Computed values

When SiH$_3$SiH$_2$SiH$_2$/NbSi$_2$(10-12) (Si-terminated) is calculated with RPBE//rev-vdW-DF2 (remark: the same calculation in rev-vdW-DF2 missed its lab check; some starts fell apart, so it may be short-lived), the formation energy (against SiH4(g) and H2(g)) is -0.43 eV. We ran r²SCAN on a P atom occupying a N lattice site (P$_{N}$) in ordered In$_{0.125}$Al$_{0.875}$N in Cm (atomically ordered alloy, substitution at the 2a Wyckoff site, 4 neighbouring Al atoms, average site–Al distance 1.94 Å) (remark: this charge state isn't settled) and found that its distance from the P atom to its nearest neighbour, N (charge +6) is 1.69 Å, its displacement of the P atom from the lattice site (charge +6) is 1.57 Å, its distance from the P atom to its nearest neighbour, N (charge +3) is 1.74 Å, its displacement of the P atom from the lattice site (charge +3) is 0.48 Å, its distance from the P atom to its nearest neighbour, N (charge +2) is 1.85 Å and its displacement of the P atom from the lattice site (charge +2) is 0.37 Å. We ran r²SCAN on H at the Σ7 (0001) twist grain boundary in hcp Ru (interstitial, 0.75 solute atoms per nm²) and found that its shortest H-Ru distance is 2.01 Å, its Bader charge of the H solute is -0.24 e and its expansion normal to the boundary, relative to the clean one is 0.01 Å. When the gas-phase insertion pathway from ScCl$_3$ + SiCl$_2$ to Sc(SiCl$_3$)Cl$_2$ is calculated with PW6B95-D3(BJ)//ωB97X-D3(BJ) (remark: the same calculation in ωB97M-V missed its lab check on transition metals' reaction enthalpies), the reaction enthalpy at 298 K is -87.3 kJ/mol. We ran HSE on interstitial H near the Si$_{0.75}$Ge$_{0.25}$/Si(001) heterointerface, Si$_{0.75}$Ge$_{0.25}$ coherent with the Si substrate (1.3 Å into the Si from interface 1, bonded to 2 Si at charge +1, bonded to 1 Si at charge -1) (remark: one site in one model; shallow levels aren't counted) and found that its stable charge with the Fermi level at the VBM of Si0.75Ge0.25 is 1 e and its stable charge with the Fermi level at the CBM of Si0.75Ge0.25 is -1 e. When the reaction Sn* + 4 F* + Sn(acac)2(g) → Sn vacancy + SnF3(acac)(g) + SnF(acac)(g) at a top Sn atom (originally bonded to 6 F) on SnF4(001) (1.65 nm² cell) is calculated with HSE06-D3(BJ)//r²SCAN+rVV10 (remark: r2SCAN+rVV10 missed its lab check on which materials etch), the overall reaction energy per atom removed is 3.35 eV. When a shorted capacitor of tetragonal (P4mm) PbTiO3 (001) between Ir(001) electrodes (17 cation planes thick, ending in TiO2, fcc Ir strained to fit the film, abrupt single-domain model, planes counted from the interface that the polarization points away from) is calculated with r²SCAN+rVV10 (remark: not checked against measurements), the density of states at the Fermi level in cation plane 13 is 0.38 per eV per cation, the density of states at the Fermi level in cation plane 14 is 0.0059 per eV per cation, the density of states at the Fermi level in cation plane 15 is 0.60 per eV per cation, the density of states at the Fermi level in cation plane 16 is 0.034 per eV per cation and the density of states at the Fermi level in cation plane 17 is 0.13 per eV per cation. We ran r²SCAN+rVV10 on B in an interstitial position (B$_{i}$) in wurtzite cadmium selenide in P6$_3$mc and found that its distance from the B atom to its nearest neighbour, Se (charge +3) is 1.98 Å, its distance from the B atom to its nearest neighbour, Se (charge +1) is 2.10 Å and its distance from the B atom to its nearest neighbour, Se (charge 0) is 1.88 Å. When a Mo atom (in Cl2HMoO2; bonded to 2 O, H and 2 Cl, and to Si of the surface) of reacted MoO2Cl2 (split into Cl2MoO (on H and Si) and O (on Si)) on Si(111), with one H on each top Si atom (coverage 0.87 per nm²) is calculated with PBEsol ΔSCF on r²SCAN+rVV10 geometries (remark: its lab check passed, but had no case like this; its calibration, in a metal, may not carry over; other products may be lower; less sure, as electrons probably drifted into a level that the hole pulls down; less sure for a transition metal in a compound), the core-level Mo 3d5/2 binding energy (from the vacuum level of the adsorbate-free surface, calibrated to one measured line) is 234.45 eV. We ran r²SCAN+rVV10 on AlHMe2 adsorbed on bare RuAl(110) (associative (non-dissociative) adsorption at 1.00 nm⁻²) (remark: partly dissociated, with a bond stretched by over 18%; at best metastable, as a reacted form is lower in r2SCAN+rVV10) and found that its deformation energy of the surface is 0.06 eV, its deformation energy of the adsorbate is 1.20 eV, its interaction energy of the deformed adsorbate and surface is -4.12 eV and its nonlocal dispersion term of the adsorption energy is -0.35 eV. When a Co atom occupying a Hf lattice site (Co$_{Hf}$) in ordered Hf$_{0.5}$Zr$_{0.5}$O$_2$ in Pc (spin magnetic moments of 2 and 3 μB in charge states +1 and 0, respectively, metastable in charge state 0) is calculated with HSE (remark: the same atoms are lower as another defect; the carrier changes its orbital on the way; a real capture probably passes through an excited state; the host also self-traps holes; such barriers missed their lab check, and real ones can be far lower), the Marcus capture barrier (hole capture at charge 0) is 0.02 eV. We ran DD-PBE0 on a +2 charged peroxide defect (self-trapped holes) in amorphous indium gallium zinc oxide (In:Ga:Zn = 2:1:2) (on atoms up to a few Å from a valence-band-edge O atom initially bound to In at 2.02 and 2.08 Å and to Zn at 2.14 Å, Fermi energy at the conduction band edge, with respect to the perfect film) (remark: a learned potential made the glass; not checked against measurements, and a related check on crystals missed; one site in one model; includes a lasting rearrangement of the glass) and found that its formation energy (charge +2) is 3.61 eV. When the protolytic elimination of CH$_4$ from SiH(CH$_3$)$_3$ + HCl to form SiHCl(CH$_3$)$_2$ in the gas phase is calculated with ωB97X-D3(BJ), the Si-C distance (reacting bond in the first reactant) is 1.87 Å, the Si-C Mayer bond order (reacting bond in the first reactant) is 1.11, the Hirshfeld charge on the Si in the first reactant is 0.36 e, the H-Cl distance (reacting bond in the second reactant) is 1.28 Å and the H-Cl Mayer bond order (reacting bond in the second reactant) is 0.99. When the reaction CH$_3$CHC(O)CHCHCHCH* + O* → CH$_3$CHC(O)CHCHCHC* + OH* on the Ir(111) surface is calculated with RPBE//rev-vdW-DF2 (remark: not checked against measurements), the reaction energy (each species adsorbed separately) is 0.21 eV. We ran GGA-PBEsol on ScRhGe in P-62m (r2SCAN-relaxed structure) and found that its product ρλ of resistivity and mean free path (constant mean free path, along a) is 66.4 ×10⁻¹⁶ Ω m², its product ρλ of resistivity and mean free path (constant mean free path, along c) is 6.69 ×10⁻¹⁶ Ω m² and its product ρλ of resistivity and mean free path (constant mean free path, from the conductivity's mean over directions) is 16.7 ×10⁻¹⁶ Ω m². We ran ωB97M-V//ωB97X-D3(BJ) on formation of the F⁺ fragment ion from gaseous CF$_2$ClI⁺ by neutral loss of CFClI (remark: not checked against measurements) and found that its dissociation energy at 0 K is 12.26 eV.